Calculated properties

compound, symmetry, functional, remark, density of states within about 0.2 eV of the Fermi energy [states/eV per atom]
EuSi2 (europium disilicide), "I41/amd, no. 141", DFT-PBEsol, doubtful, 0.646